Calculated properties

At the RPBE level, a single Sb adatom on Co(0001) shows a magnitude of its Hirshfeld spin moment (at its lowest site) of 0.17 μB.